According to PET-OMat-S (machine-learned potential), BiCo₄Mn₄Sb₃ (P4̄3m) has a wavenumber of the lowest-lying optical phonon at the Brillouin zone centre (negative if imaginary) of 81.65 cm⁻¹.
According to r2SCAN, HgMg₂O₃ (P4/nmm) has an E_f of -1.98 eV atom⁻¹.
At the r²SCAN+rVV10 level, InPdIrSc (I4̄m2) shows a V/N of 16.7 Å³/atom.
According to HSE06, NiRh₅ (P4/mmm) (uniaxial [001] strain of -1%) has a V/N of 13.0 Å³/atom.
According to HSE06, ordered Mg₀.₇₅Zn₀.₂₅Te (Cm) has a mean nearest-neighbour (NN) distance of magnesium for a coordination number of 4 of 2.789 Å.
At the r2SCAN level, CdMg₂O₃ (P3̄m1) (+0.8% equibiaxial strain in (101̄0)) shows a ΔE vs. the undeformed cell of 1.234 meV per atom and a mean biaxial stress (tension positive) of 2.583 GPa.
At the HSE06 level, MnScAgCl₆ (P312) shows a V/N of 24.5 Å³/atom.
At the HSE06 level, AuPt (R3̄m) (using the PtPd cell parameters) shows a calculated E_gap of 0.00 eV. Experiment gives unstrained Au0.5Pt0.5 (alloy) a band gap of 0 eV (metallic, no gap).
According to r²SCAN+rVV10, CaB₂TiO₆ (R3̄c) has an E_f of -3.08 eV atom⁻¹.
According to PET-OMat-S (machine-learned potential), ZnNa₂SiTe₄ (I4̄) has a V/N of 34.1 Å³/atom.
According to r2SCAN, ordered CdSe₀.₂₅S₀.₅Te₀.₂₅ (Cm) has an average electron effective mass of 0.12 m₀.
According to HSE06, PtIrW₂ (I4/mmm) (remark: doubtful: it includes the strain energy of another functional's geometry) has an E_f of -0.27 eV atom⁻¹.
At the HSE06 level, PbHgTeSe (Pmm2) shows a calculated E_gap of 0.40 eV.
At the SevenNet-l3i5 (machine-learned potential) level, Fe₅Ge (C2/m) shows a highest Γ-point phonon frequency of the simulation cell of 258.3 cm⁻¹.
At the BEEF-vdW level, PdSrH₂ (R3̄m) shows a bulk elastic modulus of 33 GPa.
According to MACE-MPA-0 (machine-learned potential), Ni₄Pt₃Co (P4/mmm) has a bulk elastic modulus of 220 GPa.